Computed values

HSE06 run on monoclinic hafnium dioxide (space group P21/c), hafnium-site strontium (Sr(Hf)), total magnetic moment 1 μB for q = +1 and 0 μB for q = 0, metastable configuration at q = 0 (remark: the host also self-traps holes; from an extrapolated curve; such barriers missed their lab check, and real ones can be far lower) finished: classical h⁺ capture barrier (CCD curve crossing, q_initial = 0) = 0.06 eV, hole capture barrier from Marcus theory (initial charge state 0) = 0.08 eV